## MoVS4 (space group P-6m2), at 1 GPa
LDA results
density of states within about 0.2 eV of the Fermi level: 0.503 states/eV per atom
largest spin moment on one atom: 0.000 μB

## ordered Li2Ge0.5Si0.5P2 (space group Amm2, no. 38)
PBEsol results
density of states within about 0.2 eV of the Fermi level: 0.208 states/eV per atom